DFT results

Compound; System; Functional; Remark; Result
α-cristobalite SiO2(101) with 4.9 single silanols per nm²; "etch step (*NH)3SiF + CH3F(g) → (*NH)2SiF2 + *NH(CH3) (CH3F breaking the Si-N back bond; NH in place of three of the site's O neighbours), 1.63 nm² cell"; ωB97M-V//r²SCAN+rVV10 with a CCSD(T) cluster correction; r2SCAN+rVV10 missed its lab check on barriers; "intrinsic activation energy (relative to the adsorbed reactant) 2.87 eV; TS energy relative to separated reactants 2.50 eV; transition-state energy relative to the final state, ETS − EFS 3.07 eV"
otherwise H-covered Si(001)-(2×1) with SB steps (nonrebonded); reaction SiH3CH3(g) → SiH3* + CH3* (dissociative adsorption) at two neighbouring atoms of a step's edge (bare Si and bare Si), 4.73 nm² cell; r²SCAN+rVV10; "this method missed its lab check on barriers; a spin crossing wasn't calculated"; "activation barrier from the adsorbed state 1.18 eV; transition state energy with respect to the isolated reactants 0.91 eV; reverse barrier height Eb,rev 3.14 eV; overall energy barrier (largest rise from any state to a later one) 1.18 eV"